InScBaTe₄ (I-4) | r2SCAN+rVV10 | energy of formation -1.16 eV/atom
Mn4Ta2O9 (P-3c1), (10-13) surface | r2SCAN+U | surface energy 1.01 J/m2
Mo₂SrO₅ (Cccm) | r²SCAN | energy of formation -2.42 eV/atom
V₂AlO₄ (I4₁/amd) | r2SCAN+U | density 4.53 g/cm³ | energy above competing phases -46 meV/atom | states at Fermi level 0.12 per eV per atom
Ca₄HfSi₄O₁₄·5H₂O (P1) | r2SCAN+rVV10 | energy of formation -2.44 eV/atom
Zr₂Mn₂Y₂CaNaO₁₂ (Cc) | r²SCAN (remark: not an altermagnet) | spin polarisation of a current along its best direction 0.00 % | largest altermagnetic splitting 0.00 eV | mean altermagnetic splitting 0.000 eV
Mg₁₉P₂N₁₀Te (P6₃/mmc), (10-14) surface | r²SCAN | surface energy 1.42 J/m2
Zr₇C₂ (P-3m1) | r²SCAN | net moment 0.00 μB/atom